Simulation summary

Ti substituting for Si at the (111) twin boundary in MnP-type NiSi, 0.88 solute atoms per nm² by RPBE (remark: not checked against measurements) => most-stable-site segregation energy, bulk NiSi same-site reference, negative when bound -0.39 eV